DFT results

## CsKTl2F6 (F-43m, no. 216)
DFT (PBEsol) results
remark: doubtful: it includes the strain energy of another functional's geometry
energy of mixing from CsTlF3 and KTlF3 in the Fm-3m structure: 0.132 meV/atom